Q: What does DFT (r2SCAN) give for a 2D sheet of InTeI?
A: The electron affinity is 4.09 eV.